Computed values

crystal  system  theory  remark  result
a-InGaZnO (In:Ga:Zn = 10:1:1)  O atom (bonded to 3 In and 1 Zn; 3.69 Å from the defect) at interstitial H (charge +1; as a hydroxyl; nearest metals Zn at 2.2 Å, In at 2.6 Å, In at 2.7 Å, In at 2.8 Å and In at 2.9 Å)  r2SCAN meta-GGA  not checked against measurements; a learned potential made the glass; without the cell's charged background, about 0.2 eV higher per unit of positive charge; with the core hole its sign may differ  initial-state O 1s binding-energy shift (relative to its element's mean in the defect-free film) -0.14 eV; initial-state O 1s binding-energy shift (relative to the same atom without the defect) 0.11 eV
a-InGaZnO (In:Ga:Zn = 1:2:1)  O atom (bonded to 1 In, 1 Ga and 1 Zn; 2.52 Å from the defect) at an O vacancy holding one H (charge +1; as H on metal; the missing O was bonded to 1 In and 2 Ga; nearest metals Ga at 1.9 Å, In at 2.0 Å, Ga at 2.9 Å, In at 3.1 Å and Zn at 3.3 Å)  r2SCAN meta-GGA  not checked against measurements; a learned potential made the glass; includes a lasting rearrangement of the glass; without the cell's charged background, about 0.2 eV higher per unit of positive charge; with the core hole its sign may differ  initial-state O 1s binding-energy shift (relative to its element's mean in the defect-free film) 0.03 eV; initial-state O 1s binding-energy shift (relative to the same atom without the defect) 0.31 eV
amorphous InGaZnO4 of low density (5.24 g/cm³)  O atom (bonded to 1 In, 1 Ga and 1 Zn; 3.84 Å from the defect) at an O vacancy (charge 0; the missing O was bonded to 2 In and 1 Ga; nearest metals In at 1.7 Å, In at 1.8 Å, Ga at 2.2 Å, Ga at 2.9 Å and In at 3.4 Å)  r2SCAN meta-GGA  not checked against measurements; a learned potential made the glass; with the core hole its sign may differ  initial-state O 1s binding-energy shift (relative to its element's mean in the defect-free film) 0.43 eV; initial-state O 1s binding-energy shift (relative to the same atom without the defect) 0.56 eV
amorphous In-Ga-Zn oxide (In:Ga:Zn = 2:1:3)  O atom (bonded to 2 In and 2 Zn; 2.93 Å from the defect) at an O vacancy (charge 0; the missing O was bonded to 1 In, 1 Ga and 2 Zn; nearest metals Ga at 1.7 Å, In at 1.9 Å, Zn at 2.0 Å, Zn at 2.6 Å and Ga at 2.8 Å)  r2SCAN meta-GGA  not checked against measurements; a learned potential made the glass; it may ionize in a larger cell; with the core hole its sign may differ  initial-state O 1s binding-energy shift (relative to its element's mean in the defect-free film) -0.19 eV; initial-state O 1s binding-energy shift (relative to the same atom without the defect) -0.15 eV
a-InGaZnO (In:Ga:Zn = 1:3:2)  O atom (bonded to 2 Ga and 1 Zn; 3.72 Å from the defect) at interstitial H (charge -1; as a hydroxyl; nearest metals Ga at 2.4 Å, Zn at 2.6 Å, In at 3.0 Å, Ga at 3.1 Å and Zn at 3.3 Å)  r2SCAN meta-GGA  not checked against measurements; a learned potential made the glass; metals trap two of the electrons, and in HSE06 such forms are almost never as stable as charge +1; includes a lasting rearrangement of the glass; without the cell's charged background, about 0.2 eV higher per unit of positive charge; with the core hole its sign may differ  initial-state O 1s binding-energy shift (relative to its element's mean in the defect-free film) 0.44 eV; initial-state O 1s binding-energy shift (relative to the same atom without the defect) 0.22 eV
a-InGaZnO (In:Ga:Zn = 3:1:2)  O atom (bonded to 3 In and 1 Zn; 3.10 Å from the defect) at an O vacancy holding one H (charge +1; as H on metal; the missing O was bonded to 2 In, 1 Ga and 1 Zn; nearest metals In at 2.0 Å, In at 2.2 Å, Ga at 2.3 Å, Zn at 2.9 Å and Ga at 3.3 Å)  r2SCAN meta-GGA  not checked against measurements; a learned potential made the glass; without the cell's charged background, about 0.2 eV higher per unit of positive charge; with the core hole its sign may differ  initial-state O 1s binding-energy shift (relative to its element's mean in the defect-free film) -0.18 eV; initial-state O 1s binding-energy shift (relative to the same atom without the defect) -0.28 eV
amorphous In-Ga-Zn oxide (In:Ga:Zn = 4:1:1)  O atom (bonded to 3 In; 3.81 Å from the defect) at interstitial H (charge +1; as a hydroxyl; nearest metals In at 2.4 Å, In at 2.8 Å, In at 2.8 Å, In at 2.9 Å and Ga at 3.0 Å)  r2SCAN meta-GGA  not checked against measurements; a learned potential made the glass; without the cell's charged background, about 0.2 eV higher per unit of positive charge; with the core hole its sign may differ  initial-state O 1s binding-energy shift (relative to its element's mean in the defect-free film) -0.31 eV; initial-state O 1s binding-energy shift (relative to the same atom without the defect) 0.06 eV
amorphous In-Ga-Zn oxide (In:Ga:Zn = 1:1:2)  O atom (bonded to 1 In, 1 Ga and 1 Zn; 3.69 Å from the defect) at an O vacancy holding two H (charge +2; as one H on metal and a hydroxyl; the missing O was bonded to 2 In and 2 Zn; nearest metals Zn at 1.8 Å, In at 2.1 Å, In at 2.4 Å, Zn at 3.0 Å and Ga at 3.4 Å)  r2SCAN meta-GGA  not checked against measurements; a learned potential made the glass; without the cell's charged background, about 0.2 eV higher per unit of positive charge; with the core hole its sign may differ  initial-state O 1s binding-energy shift (relative to its element's mean in the defect-free film) -0.48 eV; initial-state O 1s binding-energy shift (relative to the same atom without the defect) 0.29 eV
amorphous In-Ga-Zn oxide (In:Ga:Zn = 1:1:4)  O atom (bonded to 4 Zn; 3.50 Å from the defect) at an O vacancy holding two H (charge +2; as one H on metal and a hydroxyl; the missing O was bonded to 1 In and 3 Zn; nearest metals Zn at 1.9 Å, Zn at 2.0 Å, Zn at 2.4 Å, In at 2.6 Å and Ga at 3.1 Å)  r2SCAN meta-GGA  not checked against measurements; a learned potential made the glass; without the cell's charged background, about 0.2 eV higher per unit of positive charge; with the core hole its sign may differ  initial-state O 1s binding-energy shift (relative to its element's mean in the defect-free film) 0.28 eV; initial-state O 1s binding-energy shift (relative to the same atom without the defect) 0.16 eV
amorphous InGaO_x (In/Ga = 3/1)  O atom (bonded to 2 In and 1 Ga; 2.48 Å from the defect) at interstitial H (charge -1; as H on metal; nearest metals Ga at 1.7 Å, In at 1.7 Å, Ga at 2.6 Å, In at 2.9 Å and In at 3.4 Å)  r2SCAN meta-GGA  not checked against measurements; a learned potential made the glass; usually not the lowest form at this charge; includes a lasting rearrangement of the glass; without the cell's charged background, about 0.2 eV higher per unit of positive charge; with the core hole its sign may differ  initial-state O 1s binding-energy shift (relative to its element's mean in the defect-free film) -0.40 eV; initial-state O 1s binding-energy shift (relative to the same atom without the defect) -0.28 eV
amorphous In-Zn oxide (In:Zn = 1:1)  O atom (bonded to 2 In and 2 Zn; 2.96 Å from the defect) at interstitial H (charge -1; as H on metal; nearest metals In at 1.8 Å, In at 2.0 Å, In at 2.9 Å, In at 2.9 Å and In at 3.0 Å)  r2SCAN meta-GGA  not checked against measurements; a learned potential made the glass; usually not the lowest form at this charge; without the cell's charged background, about 0.2 eV higher per unit of positive charge; with the core hole its sign may differ  initial-state O 1s binding-energy shift (relative to its element's mean in the defect-free film) 0.17 eV; initial-state O 1s binding-energy shift (relative to the same atom without the defect) -0.08 eV
glassy In₂O₃  O atom (bonded to 4 In; 3.67 Å from the defect) at interstitial H (charge -1; as a hydroxyl; nearest metals In at 2.7 Å, In at 2.9 Å, In at 2.9 Å, In at 3.0 Å and In at 3.2 Å)  r2SCAN meta-GGA  not checked against measurements; a learned potential made the glass; the structure isn't a minimum in HSE06; it may ionize in a larger cell; metals trap two of the electrons, and in HSE06 such forms are almost never as stable as charge +1; includes a lasting rearrangement of the glass; without the cell's charged background, about 0.2 eV higher per unit of positive charge; with the core hole its sign may differ  initial-state O 1s binding-energy shift (relative to its element's mean in the defect-free film) 0.24 eV; initial-state O 1s binding-energy shift (relative to the same atom without the defect) 0.26 eV
amorphous InGaO_x (In/Ga = 1/1)  O atom (bonded to 1 In and 2 Ga; 2.74 Å from the defect) at interstitial H (charge +1; as a hydroxyl; nearest metals Ga at 2.5 Å, Ga at 2.7 Å, In at 2.7 Å, In at 2.7 Å and Ga at 2.8 Å)  r2SCAN meta-GGA  not checked against measurements; a learned potential made the glass; without the cell's charged background, about 0.2 eV higher per unit of positive charge; with the core hole its sign may differ  initial-state O 1s binding-energy shift (relative to its element's mean in the defect-free film) 0.27 eV; initial-state O 1s binding-energy shift (relative to the same atom without the defect) 0.00 eV
a-Al₂O₃ on monolayer WSe₂  model's only O atom bonded to two H and one Al in the amorphous Al2O3 in a stack  PBEsol on HSE06+D3(BJ) geometries  atoms' shifts narrowly missed their lab check; one small model of the interface  initial-state O 1s binding-energy shift (relative to the mean line inside the amorphous Al2O3) 1.64 eV
amorphous In-Ga-Zn oxide (In:Ga:Zn = 1:3:6)  O atom (bonded to 1 Ga and 2 Zn; 3.31 Å from the defect) at an O vacancy holding one H (charge -1; as H on metal; the missing O was bonded to 1 Ga and 3 Zn; nearest metals Zn at 1.4 Å, Zn at 1.4 Å, Zn at 1.6 Å, Zn at 3.4 Å and Zn at 3.4 Å)  r2SCAN meta-GGA  not checked against measurements; a learned potential made the glass; metals trap two of the electrons, and in HSE06 such forms are almost never as stable as charge +1; without the cell's charged background, about 0.2 eV higher per unit of positive charge; with the core hole its sign may differ  initial-state O 1s binding-energy shift (relative to its element's mean in the defect-free film) -0.09 eV; initial-state O 1s binding-energy shift (relative to the same atom without the defect) -0.14 eV
amorphous GaZnO_x (Ga/Zn = 1/5)  O atom (bonded to 1 Ga and 2 Zn; 2.96 Å from the defect) at an O vacancy (charge 0; the missing O was bonded to 4 Zn; nearest metals Zn at 1.4 Å, Zn at 1.9 Å, Zn at 1.9 Å, Ga at 3.3 Å and Zn at 3.5 Å)  r2SCAN meta-GGA  not checked against measurements; a learned potential made the glass; with the core hole its sign may differ  initial-state O 1s binding-energy shift (relative to its element's mean in the defect-free film) -0.28 eV; initial-state O 1s binding-energy shift (relative to the same atom without the defect) -0.15 eV
amorphous In-Zn oxide (In:Zn = 5:1)  O atom (bonded to 4 In; 2.66 Å from the defect) at interstitial H (charge +1; as a hydroxyl; nearest metals In at 2.6 Å, In at 2.7 Å, In at 2.7 Å, In at 2.8 Å and In at 3.0 Å)  r2SCAN meta-GGA  not checked against measurements; a learned potential made the glass; without the cell's charged background, about 0.2 eV higher per unit of positive charge; with the core hole its sign may differ  initial-state O 1s binding-energy shift (relative to its element's mean in the defect-free film) 0.70 eV; initial-state O 1s binding-energy shift (relative to the same atom without the defect) 0.09 eV
amorphous InGaO_x (In/Ga = 1/2)  O atom (bonded to 1 In and 2 Ga; 3.26 Å from the defect) at an O vacancy holding one H (charge +1; as H on metal; the missing O was bonded to 4 In; nearest metals In at 2.1 Å, In at 2.2 Å, In at 2.3 Å, Ga at 3.3 Å and In at 3.6 Å)  r2SCAN meta-GGA  not checked against measurements; a learned potential made the glass; without the cell's charged background, about 0.2 eV higher per unit of positive charge; with the core hole its sign may differ  initial-state O 1s binding-energy shift (relative to its element's mean in the defect-free film) 0.06 eV; initial-state O 1s binding-energy shift (relative to the same atom without the defect) -0.10 eV
a-InGaZnO (In:Ga:Zn = 5:1:3)  O atom (bonded to 2 In, 1 Ga and 1 Zn; 3.04 Å from the defect) at an O vacancy holding one H (charge +1; as H on metal; the missing O was bonded to 2 In and 2 Zn; nearest metals Zn at 1.7 Å, In at 2.5 Å, In at 2.7 Å, Zn at 2.8 Å and Ga at 3.1 Å)  r2SCAN meta-GGA  not checked against measurements; a learned potential made the glass; includes a lasting rearrangement of the glass; without the cell's charged background, about 0.2 eV higher per unit of positive charge; with the core hole its sign may differ  initial-state O 1s binding-energy shift (relative to its element's mean in the defect-free film) 0.05 eV; initial-state O 1s binding-energy shift (relative to the same atom without the defect) 0.03 eV
amorphous GaZnO_x (Ga/Zn = 1/2)  O atom (bonded to 2 Ga and 1 Zn; 3.50 Å from the defect) at interstitial H (charge -1; as a hydroxyl; nearest metals Zn at 2.4 Å, Ga at 2.4 Å, Zn at 2.4 Å, Zn at 2.7 Å and Zn at 2.7 Å)  r2SCAN meta-GGA  not checked against measurements; a learned potential made the glass; metals trap two of the electrons, and in HSE06 such forms are almost never as stable as charge +1; without the cell's charged background, about 0.2 eV higher per unit of positive charge; with the core hole its sign may differ  initial-state O 1s binding-energy shift (relative to its element's mean in the defect-free film) 0.23 eV; initial-state O 1s binding-energy shift (relative to the same atom without the defect) -0.05 eV
a-InGaZnO (In:Ga:Zn = 4:2:3)  O atom (bonded to 1 In and 3 Zn; 2.67 Å from the defect) at an O vacancy holding one H (charge -1; as H on metal; the missing O was bonded to 3 In; nearest metals In at 1.4 Å, In at 2.1 Å, In at 2.3 Å, Zn at 2.9 Å and Zn at 3.3 Å)  r2SCAN meta-GGA  not checked against measurements; a learned potential made the glass; it may ionize in a larger cell; metals trap two of the electrons, and in HSE06 such forms are almost never as stable as charge +1; without the cell's charged background, about 0.2 eV higher per unit of positive charge; with the core hole its sign may differ  initial-state O 1s binding-energy shift (relative to its element's mean in the defect-free film) 0.35 eV; initial-state O 1s binding-energy shift (relative to the same atom without the defect) -0.18 eV
amorphous In-Ga-Zn oxide (In:Ga:Zn = 2:1:1)  O atom (bonded to 4 In; to 2 In and 1 Ga without the defect; 2.58 Å from the defect) at interstitial H (charge -1; as H on metal; nearest metals Ga at 1.5 Å, In at 2.3 Å, In at 2.9 Å, In at 3.1 Å and In at 3.3 Å)  r2SCAN meta-GGA  not checked against measurements; a learned potential made the glass; usually not the lowest form at this charge; includes a lasting rearrangement of the glass; without the cell's charged background, about 0.2 eV higher per unit of positive charge; with the core hole its sign may differ  initial-state O 1s binding-energy shift (relative to its element's mean in the defect-free film) -0.12 eV; initial-state O 1s binding-energy shift (relative to the same atom without the defect) 0.19 eV
a-InGaZnO (In:Ga:Zn = 2:3:1)  O atom (of a hydroxyl; neighbours Ga at 2.02 Å (which has 5 O), Ga at 2.06 Å (5 O), Zn at 2.06 Å (5 O); H at 0.985 Å; 0.98 Å from the defect) at interstitial H (charge +1; as a hydroxyl; nearest metals Ga at 2.6 Å, Zn at 2.6 Å, Ga at 2.6 Å, Ga at 2.9 Å and Ga at 3.3 Å)  r2SCAN meta-GGA  not checked against measurements; a learned potential made the glass; without the cell's charged background, about 0.2 eV higher per unit of positive charge; with the core hole its sign may differ  initial-state O 1s binding-energy shift (relative to its element's mean in the defect-free film) 0.90 eV; initial-state O 1s binding-energy shift (relative to the same atom without the defect) 1.32 eV
amorphous In-Ga-Zn oxide (In:Ga:Zn = 5:1:6)  O atom (bonded to 1 In and 3 Zn; 3.09 Å from the defect) at interstitial H (charge -1; as H on metal; nearest metals In at 1.9 Å, Zn at 1.9 Å, Zn at 2.4 Å, In at 2.5 Å and Ga at 3.2 Å)  r2SCAN meta-GGA  not checked against measurements; a learned potential made the glass; usually not the lowest form at this charge; without the cell's charged background, about 0.2 eV higher per unit of positive charge; with the core hole its sign may differ  initial-state O 1s binding-energy shift (relative to its element's mean in the defect-free film) -0.05 eV; initial-state O 1s binding-energy shift (relative to the same atom without the defect) -0.09 eV